First-principles data

subsurface interstitial H under the Rh(100) surface, 1.7 H atoms/nm², most stable site 2.15 to 4.3 Å deep
functional: rev-vdW-DF2
height of H above the clean surface's top atoms: -3.75 Å
distance from H to the nearest Rh: 1.93 Å
Bader charge of H: -0.06 e

subsurface interstitial H under the Si-terminated IrSi(011) surface, axes b < a < c, 1.3 H atoms/nm², most stable site up to 2.15 Å deep
functional: rev-vdW-DF2
height of H above the clean surface's top atoms: -2.51 Å
distance from H to the nearest Ir: 1.85 Å
distance from H to the nearest Si: 2.28 Å
Bader charge of H: -0.03 e

H-substituted IrAl(110) (one Al replaced in the terminating Al/Ir plane), H sits at the side of the vacancy, whose formation is included
functional: rev-vdW-DF2
height of H above the clean surface's top atoms: 0.52 Å
displacement of H from the lattice site: 1.59 Å
distance from H to the nearest Ir: 1.81 Å
Bader charge of H: -0.13 e
largest displacement of a host atom: 0.08 Å